Computed values

We ran WC on Cs2 Ni1 Rh1 S4 [P2/m] (periodic 1/1 multilayer) and found that its near-Fermi-level density of states (DOS, window half-width ≈ 0.4 eV) is 0.361 states/eV per atom, its degree of spin polarisation around E_F is 38.77 % and its maximum site-projected spin moment is 0.615 μ_B. We ran DFT-PBEsol on Ga1 In1 La1 Pd2 Sc1 [P2/c] (periodic 2/2 multilayer) and found that its mean atomic volume is 20.5 Å³ per atom. We ran DFT-r2SCAN on As1 Ga2 In2 P2 Sb1 [P-4] (periodic 2/2 multilayer) and found that its calculated E_gap is 0.67 eV. We ran r2SCAN+D4 on Al2 As1 Sb1 [P-42_1m] (periodic 2/2 multilayer) and found that its formation energy per atom is -0.32 eV atom⁻¹. We ran r2SCAN+D3(BJ) on Ge1 S4 Si1 [P2_1] and found that its m_e* is 0.97 m0. When Ag2 Al1 In1 La1 [I4mm] (periodic 1/1 multilayer) is calculated with TM, the near-Fermi-level density of states (DOS, window half-width ≈ 0.4 eV) is 0.618 states/eV per atom. We ran revTPSS on Cd2TeSSe4 [C2/m] (2 + 2 superlattice) (remark: doubtful: it includes the strain energy of another functional's geometry) and found that its formation energy per atom is -0.12 eV atom⁻¹. We ran DFT-PBEsol on Co1 Ir1 W2 [Pmma] (periodic 1/1 multilayer) and found that its near-Fermi-level density of states (DOS, window half-width ≈ 0.4 eV) is 0.809 states/eV per atom.